DFT results

| formula | space group | theory | result |
|---|---|---|---|
| C5H4BrCl2CuN | C2/c | r2SCAN+rVV10 | field gradient Vzz (N) -5.19 ×10²¹ V/m²; field gradient's asymmetry (N) 0.19; quadrupole coupling size (N) 2.57 MHz; highest NQR line (N) 2.05 MHz; field gradient Vzz (Cu) -13.5 ×10²¹ V/m²; field gradient's asymmetry (Cu) 0.05 |
| Sc2BiAs | P63/mmc | DFT-r2SCAN | field gradient Vzz (Sc) -0.85 ×10²¹ V/m²; field gradient's asymmetry (Sc) 0.00; quadrupole coupling size (Sc) 4.54 MHz; highest NQR line (Sc) 0.972 MHz; field gradient Vzz (Bi) -11.2 ×10²¹ V/m²; field gradient's asymmetry (Bi) 0.00 |
| BaMn2Ru4O11 | C2/c | r2SCAN+U | field gradient Vzz (Ba) -7.45 ×10²¹ V/m²; field gradient's asymmetry (Ba) 0.12; quadrupole coupling size (Ba) 42.5 MHz; highest NQR line (Ba) 21.3 MHz |
| EuMoO4F | P21/c | DFT-r2SCAN | field gradient Vzz (Mo) 5.15 ×10²¹ V/m²; field gradient's asymmetry (Mo) 0.74; quadrupole coupling size (Mo) 2.74 MHz; highest NQR line (Mo) 0.757 MHz; field gradient Vzz (F) 2.18 ×10²¹ V/m²; field gradient's asymmetry (F) 0.94 |
| Ca4Rh2Zn3 | C2/m | DFT-r2SCAN | field gradient Vzz (Rh) 8.16 ×10²¹ V/m²; field gradient's asymmetry (Rh) 0.68 |
| Mg3Pt2Ga | Ibam | DFT-r2SCAN | field gradient Vzz (Ga) -2.64 ×10²¹ V/m²; field gradient's asymmetry (Ga) 0.32; quadrupole coupling size (Ga) 10.9 MHz; highest NQR line (Ga) 5.55 MHz |
| Co(OH)F | R3m | r2SCAN+U+rVV10 | field gradient Vzz (Co) 10.5 ×10²¹ V/m²; field gradient's asymmetry (Co) 0.00; quadrupole coupling size (Co) 106 MHz; highest NQR line (Co) 22.8 MHz; field gradient Vzz (O) 9.66 ×10²¹ V/m²; field gradient's asymmetry (O) 0.00 |
| La2Ni3IrSn4 | P-4m2 | DFT-r2SCAN | field gradient Vzz (La) -2.56 ×10²¹ V/m²; field gradient's asymmetry (La) 0.48; quadrupole coupling size (La) 12.7 MHz; highest NQR line (La) 2.66 MHz |
| Ca3USc2P6 | C2/m | DFT-r2SCAN | field gradient Vzz (U) 4.87 ×10²¹ V/m²; field gradient's asymmetry (U) 0.30; field gradient Vzz (Sc) 0.48 ×10²¹ V/m²; field gradient's asymmetry (Sc) 0.02; quadrupole coupling size (Sc) 2.55 MHz; highest NQR line (Sc) 0.547 MHz |
| CsRbThCl6 | P-31c | r2SCAN+rVV10 | field gradient Vzz (Cs) 5.55 ×10²¹ V/m²; field gradient's asymmetry (Cs) 0.00; quadrupole coupling size (Cs) 0.460 MHz; highest NQR line (Cs) 0.099 MHz; field gradient Vzz (Rb) 2.15 ×10²¹ V/m²; field gradient's asymmetry (Rb) 0.00 |
| CaSeF6 | R-3 | DFT-r2SCAN | field gradient Vzz (Ca) -0.59 ×10²¹ V/m²; field gradient's asymmetry (Ca) 0.00; quadrupole coupling size (Ca) 0.585 MHz; highest NQR line (Ca) 0.125 MHz; field gradient Vzz (Se) -0.49 ×10²¹ V/m²; field gradient's asymmetry (Se) 0.00 |
| TlIO3 | R3m | DFT-r2SCAN | field gradient Vzz (Tl) -0.44 ×10²¹ V/m²; field gradient's asymmetry (Tl) 0.00; field gradient Vzz (I) -53.2 ×10²¹ V/m²; field gradient's asymmetry (I) 0.00; quadrupole coupling size (I) 885 MHz; highest NQR line (I) 266 MHz |
| Mo2GeB | P63/mmc | DFT-r2SCAN | field gradient Vzz (Mo) 1.54 ×10²¹ V/m²; field gradient's asymmetry (Mo) 0.00; quadrupole coupling size (Mo) 0.819 MHz; highest NQR line (Mo) 0.246 MHz; field gradient Vzz (Ge) -10.2 ×10²¹ V/m²; field gradient's asymmetry (Ge) 0.00 |
| V4SnGeC2 | P-6m2 | DFT-r2SCAN | field gradient Vzz (C) 0.13 ×10²¹ V/m²; field gradient's asymmetry (C) 0.00 |
| Li3NpN3 | Pm-3m | DFT-r2SCAN | field gradient Vzz (Li) 0.44 ×10²¹ V/m²; field gradient's asymmetry (Li) 0.00; quadrupole coupling size (Li) 0.429 MHz; highest NQR line (Li) 0.215 MHz; field gradient Vzz (Np) 0.00 ×10²¹ V/m²; field gradient Vzz (N) -0.44 ×10²¹ V/m² |
| Ca2Pb3SnTe6 | C2/m | r2SCAN+rVV10 | field gradient Vzz (Ca) 0.083 ×10²¹ V/m²; field gradient's asymmetry (Ca) 0.72; quadrupole coupling size (Ca) 0.082 MHz; highest NQR line (Ca) 0.017 MHz; field gradient Vzz (Sn) 0.94 ×10²¹ V/m²; field gradient's asymmetry (Sn) 0.21 |
| Mg3ZrRh2 | Amm2 | DFT-r2SCAN | field gradient Vzz (Zr) 2.80 ×10²¹ V/m²; field gradient's asymmetry (Zr) 0.75; quadrupole coupling size (Zr) 11.9 MHz; highest NQR line (Zr) 3.28 MHz |
| BaAgInP2 | C2/m | r2SCAN+rVV10 | field gradient Vzz (In) 10.2 ×10²¹ V/m²; field gradient's asymmetry (In) 0.43; quadrupole coupling size (In) 190 MHz; highest NQR line (In) 31.2 MHz |
| CaPtInSn | C2/m | DFT-r2SCAN | field gradient Vzz (Ca) -2.73 ×10²¹ V/m²; field gradient's asymmetry (Ca) 0.99; quadrupole coupling size (Ca) 2.69 MHz; highest NQR line (Ca) 0.516 MHz; field gradient Vzz (In) 6.15 ×10²¹ V/m²; field gradient's asymmetry (In) 0.12 |
| Ta2NbC3 | Immm | DFT-r2SCAN | field gradient Vzz (Ta) 1.61 ×10²¹ V/m²; field gradient's asymmetry (Ta) 0.12; quadrupole coupling size (Ta) 123 MHz; highest NQR line (Ta) 26.3 MHz; field gradient Vzz (Nb) -1.49 ×10²¹ V/m²; field gradient's asymmetry (Nb) 0.14 |
| Hf2VMn3 | R-3m | DFT-r2SCAN | field gradient Vzz (Hf) -4.43 ×10²¹ V/m²; field gradient's asymmetry (Hf) 0.00; quadrupole coupling size (Hf) 361 MHz; highest NQR line (Hf) 77.4 MHz; field gradient Vzz (V) -0.95 ×10²¹ V/m²; field gradient's asymmetry (V) 0.00 |
| ordered In0.125Ga0.875Sb | F-43m | r2SCAN+rVV10 | field gradient Vzz (In) 0.00 ×10²¹ V/m² |
| NbRh3In2 | P4/mmm | DFT-r2SCAN | field gradient Vzz (Nb) 2.02 ×10²¹ V/m²; field gradient's asymmetry (Nb) 0.00; quadrupole coupling size (Nb) 15.6 MHz; highest NQR line (Nb) 2.61 MHz; field gradient Vzz (In) -3.41 ×10²¹ V/m²; field gradient's asymmetry (In) 0.00 |
| TlMgNpCl6 | P-31c | r2SCAN+U | field gradient Vzz (Tl) -2.07 ×10²¹ V/m²; field gradient's asymmetry (Tl) 0.00; field gradient Vzz (Mg) -0.041 ×10²¹ V/m²; field gradient's asymmetry (Mg) 0.00; quadrupole coupling size (Mg) 0.199 MHz; highest NQR line (Mg) 0.060 MHz |
| LiCuThSe3 | Cmcm | DFT-r2SCAN | field gradient Vzz (Li) -0.044 ×10²¹ V/m²; field gradient's asymmetry (Li) 0.85; quadrupole coupling size (Li) 0.042 MHz; highest NQR line (Li) 0.024 MHz; field gradient Vzz (Cu) 0.36 ×10²¹ V/m²; field gradient's asymmetry (Cu) 0.51 |
| Cs6SrCl8 | R-3 | r2SCAN+rVV10 | field gradient Vzz (Cs) 3.28 ×10²¹ V/m²; field gradient's asymmetry (Cs) 0.54; quadrupole coupling size (Cs) 0.272 MHz; highest NQR line (Cs) 0.057 MHz; field gradient Vzz (Sr) 0.63 ×10²¹ V/m²; field gradient's asymmetry (Sr) 0.00 |
| AgGe2TeSe2 | Cmc21 | r2SCAN+rVV10 | field gradient Vzz (Ag) 5.59 ×10²¹ V/m²; field gradient's asymmetry (Ag) 0.00; field gradient Vzz (Ge) -2.80 ×10²¹ V/m²; field gradient's asymmetry (Ge) 0.45; quadrupole coupling size (Ge) 13.3 MHz; highest NQR line (Ge) 2.17 MHz |
| LuCoGe | Pnma | DFT-r2SCAN | field gradient Vzz (Lu) -9.52 ×10²¹ V/m²; field gradient's asymmetry (Lu) 0.46; quadrupole coupling size (Lu) 804 MHz; highest NQR line (Lu) 168 MHz; field gradient Vzz (Co) -5.92 ×10²¹ V/m²; field gradient's asymmetry (Co) 0.69 |
| Fr2RaI4 | C2/m | r2SCAN+rVV10 | field gradient Vzz (Fr) 5.75 ×10²¹ V/m²; field gradient's asymmetry (Fr) 0.15; field gradient Vzz (Ra) 12.3 ×10²¹ V/m²; field gradient's asymmetry (Ra) 0.02 |
| BaNpMoO6 | C2 | r2SCAN+U | field gradient Vzz (Ba) -8.43 ×10²¹ V/m²; field gradient's asymmetry (Ba) 0.09; quadrupole coupling size (Ba) 48.1 MHz; highest NQR line (Ba) 24.1 MHz; field gradient Vzz (Mo) -9.14 ×10²¹ V/m²; field gradient's asymmetry (Mo) 0.03 |
| C10H22I2N10NiS2 | P-1 | r2SCAN+rVV10 | field gradient Vzz (Ni) -2.54 ×10²¹ V/m²; field gradient's asymmetry (Ni) 0.62; quadrupole coupling size (Ni) 9.97 MHz; highest NQR line (Ni) 5.29 MHz; field gradient Vzz (S) -23.2 ×10²¹ V/m²; field gradient's asymmetry (S) 0.80 |
| Ti2RhAu | P4/mmm | DFT-r2SCAN | field gradient Vzz (Ti) 0.48 ×10²¹ V/m²; field gradient's asymmetry (Ti) 0.23; quadrupole coupling size (Ti) 2.84 MHz; highest NQR line (Ti) 0.606 MHz; field gradient Vzz (Rh) -0.94 ×10²¹ V/m²; field gradient's asymmetry (Rh) 0.00 |